Compound, Symmetry, System, Functional, Bulk modulus B_0 [GPa], observed
trigonal Hg₂Zn₂Se₂TeS, "P3m1, no. 156", 1/1 superlattice, PET-OMat-S+D3(BJ) (machine-learned potential), 52, -
2H-WSe2, P63/mmc, -, PET-OMat-S+D3(BJ) (machine-learned potential), 57, bulk modulus 72 GPa
TiSnSe4, P3m1, -, SevenNet-l3i5+D3(BJ) (machine-learned potential), 32, -
orthorhombic Ba₂CoAgAs₂, "Pmm2, no. 25", -, MACE-MPA-0 (machine-learned potential), 43, -